Computed values

[r2SCAN+rVV10] monoclinic Cu3PdSbSe5 (P21/m): net magnetic moment = 0.00 μB per atom
[r2SCAN+rVV10] orthorhombic RuTeS (Pnma): net magnetic moment = 0.00 μB per atom